Computed values

Within DD-PBE0 on HSE06 geometries, vanadium replacing silicon paired with phosphorus replacing silicon in 4H-SiC (P63mc, No. 186) (4H polytype, charge +1, spin 1/2, on the quasi-cubic site of Si and the quasi-cubic site of Si, about C1 symmetry, nucleus: Si with 4 C at 1.88 to 1.89 Å, 3.06 Å from the atom with the most spin) (remark: the isotropic part lacks core polarization) is found to have a Fermi-contact hyperfine coupling a for silicon-29 of -33.2 MHz and an anisotropic part b of the silicon-29 hyperfine interaction (where A∥ = a + 2b) of -1.91 MHz.